## K2GeP2 (space group Ibam)
r2SCAN+rVV10 results
energy separation between the two highest valence bands: 0.47 eV

## PbSO₃ (space group Pnma, no. 62)
DFT-r2SCAN results
energy separation between the two highest valence bands: 0.00 eV

## CsAg3TiSe4 (space group P-43m)
r2SCAN+rVV10 results
energy separation between the two highest valence bands: 0.00 eV

## C8H7BrN2 (space group P21/c)
r2SCAN+rVV10 results
energy separation between the two highest valence bands: 0.00 eV

## Cl₅F (space group Cm, no. 8)
r2SCAN+rVV10 results
energy separation between the two highest valence bands: 0.12 eV

## cubic Cs₃Sb
r2SCAN+rVV10 results
energy separation between the two highest valence bands: 0.00 eV

## AuRbSe₂ (space group Cmcm, no. 63)
r2SCAN+rVV10 results
energy separation between the two highest valence bands: 0.07 eV

## PaNa₃Ge₂Te₆ (space group C2/m, no. 12)
r2SCAN+rVV10 results
energy separation between the two highest valence bands: 0.23 eV

## YLu₁₅O₂₄ (space group C2, no. 5)
DFT-r2SCAN results
energy separation between the two highest valence bands: 0.00 eV

## Ba2CaB6O12 (space group R-3)
DFT-r2SCAN results
energy separation between the two highest valence bands: 0.11 eV

## Zn2SnSiAs4 (space group I-4)
DFT-r2SCAN results
energy separation between the two highest valence bands: 0.00 eV

## FrLaS2 (space group R-3m)
r2SCAN+rVV10 results
energy separation between the two highest valence bands: 0.00 eV

## CaSrCs₂Br₆ (space group Fm3̄m, no. 225)
r2SCAN+rVV10 results
energy separation between the two highest valence bands: 0.00 eV

## Ca₄Sb₂S (space group I4̄2d, no. 122)
r2SCAN+rVV10 results
energy separation between the two highest valence bands: 0.00 eV

## Rb₃BAsP (space group Cc, no. 9)
r2SCAN+rVV10 results
energy separation between the two highest valence bands: 0.00 eV

## Mg2TeSe (space group Cm)
r2SCAN+rVV10 results
energy separation between the two highest valence bands: 0.17 eV

## Nd2Te3 (space group Pnma)
r2SCAN+rVV10 results
energy separation between the two highest valence bands: 0.26 eV

## RbSO₂F (space group P2₁/m, no. 11)
DFT-r2SCAN results
energy separation between the two highest valence bands: 0.00 eV

## Ba6PtTi5O18 (space group P3m1)
DFT-r2SCAN results
energy separation between the two highest valence bands: 0.02 eV

## Li2CeSe2S (space group Cmmm)
DFT-r2SCAN results
energy separation between the two highest valence bands: 0.43 eV

## C33H34BLiN2O6 (space group P1)
r2SCAN+rVV10 results
energy separation between the two highest valence bands: 0.04 eV

## ZnK₂GeTe₄ (space group I4̄2m, no. 121)
r2SCAN+rVV10 results
energy separation between the two highest valence bands: 0.00 eV

## Rb3La2AcSe6 (space group C2/m)
r2SCAN+rVV10 results
energy separation between the two highest valence bands: 0.00 eV

## PtP₂O₇ (space group P2₁/c, no. 14)
DFT-r2SCAN results
energy separation between the two highest valence bands: 0.12 eV

## Ba₂P₇I (space group P2₁/m, no. 11)
r2SCAN+rVV10 results
energy separation between the two highest valence bands: 0.04 eV

## C₁₂H₁₄N₂O₄SZn (space group P1̄, no. 2)
r2SCAN+rVV10 results
energy separation between the two highest valence bands: 0.70 eV

## C₁₆H₁₆ (space group P4̄n2, no. 118)
r2SCAN+rVV10 results
energy separation between the two highest valence bands: 0.00 eV

## K₈P₂S (space group Immm, no. 71)
r2SCAN+rVV10 results
energy separation between the two highest valence bands: 0.00 eV

## BiSr₂Cs₂P (space group P4mm, no. 99)
r2SCAN+rVV10 results
energy separation between the two highest valence bands: 0.00 eV

## Cd₂Rb₂Se₂S (space group C2/m, no. 12)
r2SCAN+rVV10 results
energy separation between the two highest valence bands: 0.16 eV

## Hg₂Tl₃Cl₇ (space group I4/mmm, no. 139)
r2SCAN+rVV10 results
energy separation between the two highest valence bands: 0.08 eV

## CsGeSbBr₆ (space group P312, no. 149)
r2SCAN+rVV10 results
energy separation between the two highest valence bands: 0.09 eV